Cu2 Ga1 Zr1(1 1 0) (space group Fm-3m), 4.3 Å film / PBEsol / density of states within about 0.2 eV of the Fermi level 0.788 states/eV per atom
Cd2 Hg2 Te5 Zn1(1 0 0) (space group I-4m2), 6.8 Å film / BEEF-vdW / ionization energy 5.2 eV
Ag1 Ti2 (space group I4/mmm), Bi substituting for Ag, 1 in 9 / PBEsol / density of states within about 0.4 eV of the Fermi level 0.880 states/eV per atom
Ir1 P1 Te1(0 1 0) (space group Pca2_1), 18.2 Å film / HSE06 / theoretical smallest direct gap 1.414 eV
Cd1 Hg3 S2 Te2 (space group Amm2), neutral Te vacancy (next to 4 Hg), 32-atom cell, from the pure elements / PBEsol+D3 (remark: doubtful: it includes the strain energy of another functional's geometry) / formation energy 2.5 eV
F2 O3 Te2 (space group P-1), 2D sheet, 2 layers / optB88-vdW / electron affinity 3.8 eV
Bi2 K1 Na2 Rb3 (space group P3m1), Te substituting for Bi (site 1 of 2), 1 in 8 / r2SCAN+rVV10 (remark: doubtful) / net spin moment of the cell 0.250 μB / largest spin moment on one atom 0.012 μB
Al2 Ca1 O4 (space group P2_1/m), Hf substituting for Al (site 2 of 2), 1 in 8 / HSE06 / lattice constant a 5.657 Å / lattice constant b 3.823 Å / lattice constant c 7.248 Å / mean distance from the doped site to its 6 nearest neighbours 2.052 Å / change in volume per atom 6.511 %
Rh6 Sc1 Zr1 (space group P4/mmm), neutral Sc vacancy, 32-atom cell, from the pure elements / HSE06 (remark: doubtful: it includes the strain energy of another functional's geometry) / formation energy 5.4 eV
In1 Mg1 Sc6 (space group P4/mmm), Cd substituting for Sc (next to 2 In, 2 Mg and 8 Sc), 1 in 24 / PBEsol / density of states within about 0.4 eV of the Fermi level 1.434 states/eV per atom
Cu1 Ti3 (space group P4/mmm), neutral antisite Cu on the Ti sublattice (next to 4 Cu and 8 Ti), 32-atom cell / r2SCAN / mean outward shift of the defect site's first shell of neighbours -0.024 Å / largest shift of a host atom 0.091 Å
Al3 As3 Ga5 P5 (space group Pm), Si substituting for P (site 5 of 5), 1 in 10 / BEEF-vdW (remark: doubtful: it includes the strain energy of another functional's geometry) / substitution energy 1.3 eV
Cu2ZnGa2Se5 (space group Cm) / HSE06 / theoretical band gap 1.0 eV
β-TeO3, Ru substituting for Te, 1 in 8 / HSE06 / theoretical gap between filled and empty levels 1.140 eV / net spin moment of the cell 2 μB / largest spin moment on one atom 1.318 μB
Ti4Co7Ge6 (space group Im-3m), As substituting for Co (6-fold site), 1 in 14 / PBEsol / lattice constant a 7.658 Å / mean distance from the doped site to its 6 nearest neighbours 2.517 Å / change in volume per atom 3.960 %
Pb4 Se1 Te3 (space group R-3m), Sb substituting for Te (site 3 of 3), 16.7% Sb / HSE06 / theoretical widest gap near the Fermi level 0.225 eV / theoretical gap between filled and empty levels 0.000 eV
Ca1 Ga1 Si1 Zn2, (100) thin film, about 8 Å thick (on the ordered crystal's own axes), with Sr for the outermost Ca / r2SCAN (remark: doubtful) / density of states within about 0.2 eV of the Fermi level 0.257 states/eV per atom
A15 Fe(0 0 1), 11.6 Å film / BEEF-vdW / density of states within about 0.2 eV of the Fermi level 0.990 states/eV per atom / spin polarisation near the Fermi level -37.54 % / largest spin moment on one atom 2.943 μB
Hf4SnAsN2 (space group P-6m2), neutral N vacancy, 32-atom cell / r2SCAN (remark: doubtful) / density of states within about 0.4 eV of the Fermi level 0.394 states/eV per atom
Ge1 La3 Pd3 (space group Imm2) / PBEsol / theoretical band gap 0.0 eV
Cu2 Mg3 Y3 Zn1 (space group P31m) / vdW-DF3-opt1 / density of states within about 0.4 eV of the Fermi level 0.787 states/eV per atom
Zr2Se (space group P63/mmc), (11-20) surface, 3.5 Å film / r2SCAN+SOC / work function 4.2 eV
Hf1 O8 Sn3 (space group Cm), Nb substituting for Sn (site 1 of 3), 1 in 9 / r2SCAN+D3(BJ) (remark: doubtful: a missing or small moment may come from starting with too little spin, or none) / substitution energy -1.8 eV
C1 Cr3 N5 Ti3 (space group P3m1), neutral Cr vacancy (site 3 of 3), 48-atom cell, from the pure elements / r2SCAN (remark: not the ground state) / formation energy 2.6 eV
Ba4 Ca5 Sr4 (space group P-1) / PBEsol / density of states within about 0.4 eV of the Fermi level 1.584 states/eV per atom
Co1 Ga1 Sc2, (110) thin film, about 9 Å thick, with Al for the outermost Ga / PBEsol / theoretical band gap 0.0 eV
Mo1 S3 Se1 W1 (space group C2/m), 2D sheet, 3 layers / rVV10 (remark: doubtful) / ionization energy 5.1 eV
Cu1 Sn1 Zr1(11-20) (space group P-6m2), 6.6 Å film / r2SCAN / density of states within about 0.2 eV of the Fermi level 0.677 states/eV per atom
Pt1 Sc6 Sn2 (space group P31m) / r2SCAN / density of states within about 0.4 eV of the Fermi level 1.140 states/eV per atom
La2Pd4Zn3In (space group P-4m2) / r2SCAN+SOC / density of states within about 0.4 eV of the Fermi level 0.581 states/eV per atom
O8 Si1 Sr1 V2 (space group P-3) / PET-OMAD-S (machine-learned potential) (remark: doubtful: the cell is unstable against strain in DFT) / bulk modulus 85 GPa
In2 Pd2 Zn1 (space group P4/mbm) / PBEsol / volume 18 Å³/atom